{"compound": "a-SiO2 (4.1 OH/nm²)", "system": "reaction O-H* + Ru(PhEt)(Et-chd) → O-Ru(PhEt)(Et-chd·H)* (Ru(PhEt)(Et-chd) = (1-ethyl-1,4-cyclohexadiene)(ethylbenzene)ruthenium) at a full inhibitor layer of trimethoxy(propyl)silane (bound by Si(nPr)(OMe)3 + H* → SiC5H13O2* + CH4O; 2.8 per nm²), supercell area of 1.45 nm²", "method": "rev-vdW-DF2//r2SCAN+rVV10", "remark": "not checked against measurements; a structure isn't fully relaxed; crowded by its periodic images; from a constrained structure, not a true saddle; one patch of a glass that a learned potential made; the slab has a lower form", "activation energy Ea referenced to the adsorbed state [eV]": 6.43}